First-principles data

Formula  Symmetry  Theory  Average electron effective mass [m0]
Tl2Cu2SnS4  Ibam  r²SCAN  0.38
C12H12CrO6  R3c  r2SCAN+rVV10  11.00
Cs2VTeSe2  C2/m  r2SCAN+rVV10  3.70
C9H13Cl3N2O  P-1  r2SCAN+rVV10  18.00
KPtIO6  P312  r²SCAN  2.70
GeS2  Ibam  r2SCAN+rVV10  0.65
RbBiVI6  P312  r2SCAN+U+rVV10  1.30
Cs2UOCl5  I4mm  r2SCAN+U  13.00
CaGdAgF6  P-6  r²SCAN  0.73
Na6TeO6  R-3  r²SCAN  0.42
Ag2MnCr2Se6  C2/m  r²SCAN  1.60
Cs2WCl4F2  C2/m  r2SCAN+U+rVV10  29.00